AgIO4 (I41/a): calculated and measured properties

Band gap
- calculated, r2SCAN+rVV10: 0.29 eV
- calculated, GGA-PBEsol: 0.00 eV
- calculated, LAK: 0.63 eV
- calculated, GGA-PBE: 0.00 eV
- calculated, HSE: 1.66 eV
- calculated, r2SCAN+D4: 0.39 eV
- calculated, LDA: 0.00 eV
- calculated, r²SCAN: 0.45 eV
- experiment: 1.69 eV (direct)

Density
- calculated, r2SCAN+D4: 5.92 g/cm³
- calculated, r²SCAN: 5.82 g/cm³
- calculated, GGA-PBEsol: 6.051 g/cm³
- calculated, r2SCAN+rVV10: 5.99 g/cm³
- experiment: 5.57 g/cm³
- experiment: 5.68 g/cm³ (tetragonal)

Lattice constant a
- calculated, GGA-PBEsol: 5.285 Å
- experiment: 5.37 Å (scheelite type)
- experiment: 5.381 Å (tetragonal)
- experiment: 5.38 Å (H0_4 type)